| Formula | Symmetry | Theory | Calculated bandgap energy [eV] |
|---|---|---|---|
| nickel lead sulfide (Ni$_{3}$Pb$_{2}$S$_{2}$) | R$\bar{3}$m, no. 166 | HSEsol | 0.0 |